Simulation summary

PBEsol gives In3GaAlAs5 in Cm (in the In3GaAlP5 lattice) a frequency of the lowest Γ-point optical mode (negative values denote imaginary frequencies) of 31.26 cm^-1.
r²SCAN predicts that Ba2AuBi in Fm-3m has a frequency of the lowest Γ-point optical mode (negative values denote imaginary frequencies) of 34.41 cm^-1.
rVV10 gives ScInSb2S6 in R3m ((0001) plane strained biaxially by -1.5%) a frequency of the lowest Γ-point optical mode (negative values denote imaginary frequencies) of 20.27 cm^-1.
PBEsol predicts that Al2SiTe in I-42d (under +0.75% shear between [001] and [100]) has a frequency of the lowest Γ-point optical mode (negative values denote imaginary frequencies) of 69.33 cm^-1.
CHGNet 0.3.0 (machine-learned potential) gives Ba2SrLa3Ca6 in I4mm a frequency of the lowest Γ-point optical mode (negative values denote imaginary frequencies) of 33.73 cm^-1.
r²SCAN predicts that Pb3SnO6 in R-3 (pressurized to 3 GPa) has a frequency of the lowest Γ-point optical mode (negative values denote imaginary frequencies) of 55.70 cm^-1.
r²SCAN gives K2InBiI6 in R-3 a frequency of the lowest Γ-point optical mode (negative values denote imaginary frequencies) of 30.48 cm^-1, a direction-averaged optical dielectric constant of 5.298 and a mean long-wavelength refractive index of 2.302.
MACE-MPA-0 (machine-learned potential) gives Sn2Pb3Se2Te3 in R3m (-2.4% uniaxial deformation along [1-100]) a frequency of the lowest Γ-point optical mode (negative values denote imaginary frequencies) of 25.94 cm^-1.
rVV10 predicts that LiSr2AgO4 in P4/mmm (+1.5% uniaxial deformation along [001]) has a frequency of the lowest Γ-point optical mode (negative values denote imaginary frequencies) of 93.17 cm^-1.
r²SCAN gives Nb4Ni in Fmmm (pressurized to 8 GPa) a frequency of the lowest Γ-point optical mode (negative values denote imaginary frequencies) of 79.71 cm^-1.
r²SCAN gives Nb4CuGa in I422 a frequency of the lowest Γ-point optical mode (negative values denote imaginary frequencies) of 106.7 cm^-1.
rVV10 gives WMo3Se4Te4 in P3m1 (+3.38% shear strain between [1-100] and [11-20]) a frequency of the lowest Γ-point optical mode (negative values denote imaginary frequencies) of 14.65 cm^-1.